[r2SCAN+DMFT at 600 K with a fixed double counting, paramagnetic] Fe4Al9 (I4/mmm, no. 139), double counting: fixed, bands: r2scan, kelvin: 600: paramagnet's gap by DMFT = 0.0 eV, mass enhancement by DMFT = 1.45, electronic heat capacity coefficient γ by DMFT, per formula unit = 22.0 mJ/(mol K²), paramagnet's largest lasting local moment along one axis by DMFT = 0.29 μB, largest instantaneous local moment along one axis by DMFT = 1.59 μB
[r2SCAN+rVV10] ScIr2O7 (P21/c), no spin: volume = 11.2 Å³/atom
[r²SCAN] Cu2Ga5O2N (Cmm2, no. 35): density = 6.51 g/cm³, energy above competing phases = 197 meV/atom, cohesive energy = 3.93 eV/atom, states at Fermi level = 0.11 per eV per atom
[r2SCAN+rVV10] Zn2OSe (P21, no. 4): energy of formation = -1.20 eV/atom